compound, case, theory, remark, "q(E_F = E_VBM), a-Si₃N₄ [e]", stable charge state at the CBM of amorphous Si₃N₄ [e]
regular N atom (as a self-trapping site) near the interface of SiO2 on Si3N4, "at a depth of 3.1 Å in amorphous Si₃N₄ from interface 1, 3-fold coordinated by Si", r2SCAN meta-GGA, one site in one model; shallow levels aren't counted, 0.00, -2